Task: estimate the r2SCAN with spin–orbit coupling result for Y2ZnO4 (Fd-3m).
Answer: SO split-off energy 0.033 eV, SOC-induced valence-band spin splitting 0.00 meV, spin-splitting coefficient αVB 0.00 eV Å, SOC-induced conduction-band spin splitting 0.00 meV and CB spin-splitting coefficient α 0.00 eV Å

Task: estimate the r2SCAN with spin–orbit coupling result for I6STl2 (Fm-3m).
Answer: SO split-off energy 0.60 eV, SOC-induced valence-band spin splitting 0.00 meV, spin-splitting coefficient αVB 0.00 eV Å, SOC-induced conduction-band spin splitting 0.00 meV and CB spin-splitting coefficient α 0.00 eV Å